DFT results

Crystal	Functional	Formation enthalpy [eV per atom]
monoclinic potassium lutetium tungstate	HSEsol	-2.63